Computed values

Task: estimate the TPSS result for NaLiS2 (P-3m1) (remark: doubtful: it includes the strain energy of another functional's geometry).
Answer: E_form -0.91 eV/atom

Task: estimate the PW91 result for a 2D form of Sn4S5Se3 (+1% uniaxial strain in its plane, at right angles to a shortest lattice vector, other dimensions held) (remark: doubtful).
Answer: electron affinity 5.15 eV

Task: estimate the PBE result for RuIr3O8 (R-3) (+1% biaxial strain in the (11-20) plane).
Answer: ΔE vs. the undeformed cell 3.050 meV/atom and ⟨σ_∥⟩ (tension positive) 5.159 GPa

Task: estimate the PBEsol result for Pb3SSeTe (P3m1).
Answer: B_0 52 GPa

Task: estimate the PET-OMat-S (machine-learned potential) result for Nb2WMo2 (I4/mmm) (-4.5% uniaxial strain along [100]).
Answer: volume per atom 16.5 Å^3/atom

Q: What does MACE-MPA-0 (machine-learned potential) give for GeSiO4 (Cmmm) (-1.2% uniaxial strain along [001])?
A: The lowest optical phonon frequency at Γ (imaginary shown as negative) is 190.0 cm⁻¹.

Q: What does PET-OMAD-S (machine-learned potential) give for Bi8Se3S (P3m1) (+2.4% uniaxial strain along [0001])?
A: The volume per atom is 29.9 Å^3/atom.

Task: estimate the PBE result for Na2LiScF6 (Fm-3m).
Answer: volume per atom 12.9 Å^3/atom

Q: What does LDA give for Ti5AlI2 (I4/mmm) (-3% uniaxial strain along [001]) (remark: doubtful: the average over energy may be far from the value at the Fermi level itself, and can even change the other way)?
A: The DOS within ~0.2 eV of E_F is 1.039 states/eV per atom.

Q: What does GFN1-xTB (tight binding) give for InGaAlAs3 (P3m1)?
A: The shear modulus (VRH average) is 18.40 GPa, the E_Hill is 50.10 GPa, the C11 is 92.72 GPa, the C12 is 45.02 GPa, the C13 is 42.30 GPa and the C33 is 97.01 GPa.

Q: What does revPBE give for rock-salt TiC (Fm-3m) (remark: without LO-TO splitting)?
A: The highest-frequency Γ mode without LO–TO splitting is 499 cm⁻¹.

Q: What does PBE give for LuSc2F9 (Cmmm)?
A: The calculated E_g is 5.62 eV.